Simulation summary

## PbGeC2 (space group P3m1), neutral Pb monovacancy (VPb) (site 1 of 2), 32-atom supercell, elemental reference states
PBEsol results
formation energy: 4.47 eV

## WMoS4 (space group P-3m1), neutral S-on-Mo antisite, 48-atom cell, from the pure elements
rev-vdW-DF2 results
remark: doubtful: it includes the strain energy of another functional's geometry
formation energy: 5.95 eV

## olivine-type MgAl2S4, neutral Mg monovacancy (VMg), 28-atom supercell, elemental reference states
PBEsol+D3(BJ) results
remark: doubtful: it includes the strain energy of another functional's geometry
formation energy: 6.13 eV

## LaRu2P2 (space group I4/mmm), neutral Ru-on-La antisite defect (RuLa), 25-atom supercell, elemental reference states
MS2 results
remark: doubtful: it includes the strain energy of another functional's geometry
formation energy: 4.42 eV

## CSi3 (space group P3m1), neutral C monovacancy (VC), carbon-rich, 36 atoms/cell
PBEsol results
formation energy: -2.15 eV

## InGaAlP3 (space group Cm), neutral In-on-P antisite defect (InP) (next to 2 Al, 1 Ga and 1 In), biaxially strained by +1.6% in the (100) plane (ordered-cell indices), supercell of 36 atoms, chemical potentials of the pure elements
PBEsol results
formation energy: 3.35 eV

## Cd2HgS3 (space group I-4m2), neutral S-on-Hg antisite, under +1% of biaxial strain in the (001) plane, 30-atom cell, from the pure elements
PET-OMat-S (machine-learned potential) results
formation energy: 2.18 eV

## HfVH4 (space group R-3m), neutral vanadium monovacancy (v_V), 24-atom supercell, elemental reference states
LDA results
remark: doubtful: it includes the strain energy of another functional's geometry
formation energy: 1.41 eV

## W4S7Te (space group P3m1), neutral S vacancy (site 3 of 7), 36-atom cell, from the pure elements
PET-OMAD-S+D3(BJ) (machine-learned potential) results
formation energy: 3.71 eV

## ordered InGa0.5Al0.5O3 (space group P-6m2), neutral O monovacancy (VO) (next to 3 Ga), 30-atom supercell, elemental reference states
PBE results
remark: doubtful: it includes the strain energy of another functional's geometry
formation energy: 3.89 eV

## Pd5InP (space group P4/mmm), neutral P interstitial, 28-atom cell, from the pure elements
PET-OMAD-S (machine-learned potential) results
formation energy: 1.54 eV

## rutile HfO2, neutral Hf monovacancy (VHf), hafnium-rich, 24 atoms/cell
PBE results
remark: doubtful: it includes the strain energy of another functional's geometry
formation energy: 17.11 eV

## GeSi5C5Sn (space group Cm), neutral Si monovacancy (VSi) (site 4 of 5), 36-atom supercell, elemental reference states
PET-MAD-S 1.6 (machine-learned potential) results
formation energy: 0.60 eV

## Al3PAsSb (space group P3m1), neutral As-on-P antisite, 24-atom cell, from the pure elements
PBE results
remark: doubtful: it includes the strain energy of another functional's geometry
formation energy: 0.21 eV

## ZrTi2GeO8 (space group Pm), neutral O monovacancy (VO) (site 7 of 8), 24-atom supercell, elemental reference states
r2SCAN results
formation energy: 6.19 eV

## Ti2CN (space group R-3m), neutral N monovacancy (VN), 28-atom supercell, elemental reference states
LDA results
remark: doubtful: it includes the strain energy of another functional's geometry
formation energy: 3.29 eV